DFT-HSE06 predicts that In2B2NAs3 (space group #38) (at 9 gigapascals) has a density of electronic states g(E) within roughly 0.2 eV on either side of the Fermi level of 0.244 states/eV per atom.
DFT-PBEsol gives MgTiPd4 (space group #65) (in the MgTiAu4 lattice) a density of electronic states g(E) within roughly 0.2 eV on either side of the Fermi level of 0.750 states/eV per atom.
PBEsol+SOC gives UPd5Al2 (space group #139) (+2.25% (110) biaxial strain, out-of-plane dimension fixed) a density of electronic states g(E) within roughly 0.2 eV on either side of the Fermi level of 1.061 states/eV per atom, a largest local magnetic moment (spin contribution) of 1.676 μB and a magnitude of the largest atomic orbital magnetic moment of 3.023 μB.
DFT (LDA) predicts that titanium(III) oxychloride (TiOCl) (space group #59) (remark: doubtful: the average over energy may be far from the value at the Fermi level itself, and can even change the other way) has a density of electronic states g(E) within roughly 0.2 eV on either side of the Fermi level of 0.520 states/eV per atom.
DFT-PBEsol predicts that Cu6Ge (space group #166) (at 4 gigapascals) has a density of electronic states g(E) within roughly 0.2 eV on either side of the Fermi level of 0.284 states/eV per atom.
TM predicts that BaZrN2 (space group #166) (remark: doubtful: the average over energy may be far from the value at the Fermi level itself, and can even change the other way) has a density of electronic states g(E) within roughly 0.2 eV on either side of the Fermi level of 0.170 states/eV per atom.
MS-B86bl gives HfTaZr2Ge2 (space group P4mm) a density of electronic states g(E) within roughly 0.2 eV on either side of the Fermi level of 0.658 states/eV per atom.
DFT (LDA) gives FePt6Zn (space group P4/mmm) a density of electronic states g(E) within roughly 0.2 eV on either side of the Fermi level of 0.789 states/eV per atom, a spin polarisation in the vicinity of the Fermi level of -3.62 % and a largest local magnetic moment (spin contribution) of 3.139 μB.
DFT-r2SCAN predicts that TaCo2 (space group #227) (+1.5% (001) biaxial strain, out-of-plane dimension fixed) has a density of electronic states g(E) within roughly 0.2 eV on either side of the Fermi level of 0.819 states/eV per atom, a spin polarisation in the vicinity of the Fermi level of 20.33 % and a largest local magnetic moment (spin contribution) of 1.543 μB.
DFT-PBEsol gives Cd3HgS3Se (space group #123) a density of electronic states g(E) within roughly 0.2 eV on either side of the Fermi level of 0.165 states/eV per atom.
DFT-HSE06 gives AlGa2N2P (space group #156) a density of electronic states g(E) within roughly 0.2 eV on either side of the Fermi level of 0.028 states/eV per atom.
DFT-PBEsol predicts that Sc4AsSe3 (space group #65) (uniaxial ε_[010] = +3%, ε_⊥ = 0) has a density of electronic states g(E) within roughly 0.2 eV on either side of the Fermi level of 0.481 states/eV per atom, a strain energy of 9.770 meV per atom and a stress along the uniaxial loading direction (positive for tension) of 5.248 GPa.
DFT-PBEsol gives MgCu2O3 (space group #65) a density of electronic states g(E) within roughly 0.2 eV on either side of the Fermi level of 0.366 states/eV per atom.
DFT-r2SCAN predicts that Fe4CoAl2 (space group #166) (at 2 gigapascals) has a density of electronic states g(E) within roughly 0.2 eV on either side of the Fermi level of 0.638 states/eV per atom, a spin polarisation in the vicinity of the Fermi level of -39.53 % and a largest local magnetic moment (spin contribution) of 2.490 μB.
DFT-PBEsol predicts that PdNiAu6 (space group #139) (under biaxial strain of -2% in the (001) plane) has a density of electronic states g(E) within roughly 0.2 eV on either side of the Fermi level of 0.515 states/eV per atom, a strain energy of 3.771 meV per atom and a mean in-plane normal stress in the tension-positive convention of -1.946 GPa.
vdW-DF-C09 predicts that Ni3ZnAl2 (space group #123) has a density of electronic states g(E) within roughly 0.2 eV on either side of the Fermi level of 0.461 states/eV per atom.